Simulation summary

Crystal  Space group  Case  Functional  Remark  Result
Ba7TeSe5(130) surface  Cmcm  terminated by BaTe (out of BaTeSe2) over 2 Ba, 2 Se (out of BaTeSe2) and 2 Ba  r²SCAN+rVV10  -  tensile surface stress averaged over directions 0.5 N/m
baddeleyite (zirconium oxide)  -  complex formed by aluminum at the zirconium position and chlorine at the oxygen position  PBE0  -  binding energy (positive if they attract) (Al_Zr(-1) + Cl_O(+1) → Al_Zr–Cl_O(0)) 1.76 eV; binding energy (positive if they attract) (Al_Zr(-1) + Cl_O(0) → Al_Zr–Cl_O(-1)) 1.54 eV
Ti3PtGa2  P4/mmm  (100) surface, ending in half a plane of PtGa2 over 3 Ti  r2SCAN  -  work function 4.4 eV
SrYF5  C2/c  lithium at the strontium position  HSE06  further charges may be stable  transition level above valence band (0/-1) 0.98 eV; transition level below conduction band (0/-1) 8.51 eV
HP2-silicon(IV) sulfide  -  chlorine at the sulfur position, crystallographic site 4e at (0.41, 0.14, 0.58), synthesis conditions most favoring the defect  r²SCAN with HSE06 band edges  -  formation energy with Fermi level at valence band top (charge +1) -0.69 eV; formation energy with Fermi level at valence band top (charge 0) 1.82 eV; formation energy with Fermi level at valence band top (charge -1) 4.76 eV
CdZn3S4  P-43m  electron self-trapping  r2SCAN  no self-trapped carrier was found  trapping energy 0.00 eV
Mg4HgS5  R3m  sulfur on the mercury site, in the growth environment that most promotes this defect  r²SCAN with HSE06 band edges  further charges may be stable  formation energy with Fermi level in mid gap 1.70 eV
Te2O3F2  P-1  Te vacancy, site 2i at 0.12 0.4 0.22, in the growth that favours it most  r²SCAN+rVV10 with HSE06 band edges  -  formation energy with Fermi level in mid gap 3.47 eV
NiSi2P3(031) surface  Imm2  terminated by P over 2 P  r2SCAN  -  work function 5.4 eV
infinite-layer SrCuO2  -  -  r2SCAN  -  volume 13 Å³ per atom
WMoTe2Se2  P-6m2  rhenium at the tungsten position  r²SCAN+rVV10 with HSE06 band edges  -  unpaired electrons (charge +1) 0.00; unpaired electrons (charge 0) 1
zinc-blende SiGe  -  complex formed by interstitial hydrogen and interstitial hydrogen, chemically ordered alloy  r2SCAN  -  binding energy (positive if they attract) (H_i(-1) + H_i(+1) → H_i–H_i(0)) 1.76 eV
Bi3(TeO6)(BO3)  P63  Co on Te's site  DD-RSH-CAM  further charges may be stable  transition level above valence band (+3/+1) 0.56 eV; transition level below conduction band (+3/+1) 4.28 eV; transition level above valence band (+1/-2) 1.61 eV; transition level below conduction band (+1/-2) 3.23 eV; transition level above valence band (-2/-3) 1.70 eV; transition level below conduction band (-2/-3) 3.15 eV
Ag2InGaSe4(101) surface  I-4  terminated by Ag over Se and Ag, from the bulk band edges  HSE06  -  ionization potential 5.8 eV
layered perovskite BaLa2In2O7  -  indium on the lanthanum site  r²SCAN with HSE06 band edges  -  transition level above valence band (0/-2) 3.29 eV; transition level below conduction band (0/-2) 0.80 eV
InGaZnO4 (indium gallium zinc oxide)  P2/m  complex formed by nitrogen at the oxygen position and tin at the gallium position, chemically ordered alloy  HSE06  the host may rearrange around N_O–Sn_Ga(+3)  transition level above valence band (+3/+1) 0.47 eV; transition level below conduction band (+3/+1) 2.51 eV